Within r2SCAN+rVV10, sphalerite-type Ga0.75Sc0.25N with Lu occupying 16.7% of the cation sublattice (fully relaxed Ga28Sc12Lu8N48 supercell, one special quasi-random structure) (remark: not checked against measurements) is found to have a relative energy (wurtzite phase = 0) of 75.9 meV per formula unit.

electron-impact cracking of MoHF gas to MoF⁺ + H + 2e⁻ was studied in r2SCAN-D4//ωB97X-D3(BJ) (remark: not checked against measurements), where its thermodynamic energy threshold E_thr at 0 K equals 10.79 eV.

Within transition-state theory on r2SCAN+rVV10, bis(ethylcyclopentadienyl)ruthenium adsorbed on a full inhibitor layer of pivalic acid (bound by tBuCOOH → C5H9O2* + ½ H2; 3.8 per nm²) on bare Ru(0001) (1.57 nm² cell, gas at 10 Pa) (remark: not checked against measurements; with estimated vibrations) is found to have a log10 of the equilibrium fractional coverage by the intact molecule at 250 °C, ignoring reactions of -8.7.

wurtzite Al0.67Sc0.33N with Ca on 2.08% of the cation sites and O on 2.08% of the anion sites (fully relaxed Al31Sc16CaN47O supercell, one special quasi-random structure) was studied in DFT (LDA), where its low-frequency dielectric constant for E ⊥ c, clamped cell equals 9.86 and its static dielectric tensor component ε33 at fixed strain equals 14.27.

Within HSE06-D3(BJ)//r2SCAN+rVV10, the etch step *Al + *OH + HF(g) + NH3(g) → *Al-F + H2O(g) + NH3(g) (HF turning OH into H2O, with NH3 as the proton's relay) on AlN(0001) with OH and H2O coadsorbed on first-layer Al at fractional coverages of 0.75 and 0.25, respectively (A_cell = 1.00 nm²) (remark: not checked against measurements; the polar slab has an unscreened field; the surface is metastable, as it has a lower form) is found to have a reaction energy from separated reactants to separated products at the most favorable site found of -0.47 eV.

Slip by 1/2[1-11] on (110) in tetragonal molybdenum disilicide (MoSi2) (I4/mmm) (cut at d = 2.25 Å, in-plane biaxial strain ε∥ = +2% (tension positive)) was studied in RPBE on r2SCAN geometries (remark: not checked against measurements), where its unstable stacking fault energy γ_usf with in-plane relaxation also allowed equals 1831 mJ/m².

Within r2SCAN+rVV10, the reaction [C4H9O3P]H* + RuO4 → [C4H9O3P]ORuO2(OH)* at a full inhibitor layer of butylphosphonic acid (bound by BuPO3H2 → PC4H10O3* + ½ H2; 5.4 per nm²) on Cu (111), bare (in-plane cell area 1.48 nm²) (remark: not checked against measurements; the adsorbed precursor is ionized, so this holds only at about one per cell) is found to have a reaction barrier from the adsorbed state of 1.22 eV.

solid Sn(C6H11)3Cl (C6H11 has SMILES [CH-]1CCCCC1) (molecular crystal, space group P21/c, 4 formula units per primitive cell) was studied in r2SCAN-D4//rev-vdW-DF2 (remark: the same calculation in rev-vdW-DF2 missed its lab check on differences between like compounds; the crystal's structure is less sure, from a coarse mesh), where its electronic energy change on sublimation (no vibrational terms) equals 125.0 kJ mol⁻¹, its heat of sublimation at 298 K (approximated as static energy − 2RT) equals 120.0 kJ mol⁻¹ and its static sublimation energy (D4 dispersion term only) equals 81.8 kJ mol⁻¹.